crystal, system, theory, remark, C_Q (e²qQ/h) of ¹⁷O [MHz], EFG asymmetry parameter η
a-InGaZnO4 (cooling rate 3 K/ps), "O atom (neighbours Ga at 1.91 Å (which has 5 O), In at 2.07 Å (5 O), In at 2.12 Å (5 O); 2.42 Å from the defect) at an O vacancy (charge +2; the missing O was bonded to 3 In and 1 Zn; nearest metals In at 2.2 Å, In at 2.3 Å, In at 2.6 Å, Zn at 2.7 Å and Ga at 3.1 Å)", r²SCAN, such values missed their lab check; a learned potential made the glass, 6.36, 0.11